{"formula": "NiCp2 adsorbed on bare Mo(110)", "case": "coverage 0.89 per nm², intact", "xc": "r²SCAN+rVV10", "remark": "partly dissociated, with a bond stretched by over 18%; at best metastable, as a reacted form is lower in r2SCAN+rVV10", "surface deformation energy [eV]": 0.55, "adsorbate preparation energy [eV]": 6.80, "adsorbate-surface interaction energy relative to the deformed fragments [eV]": -12.51}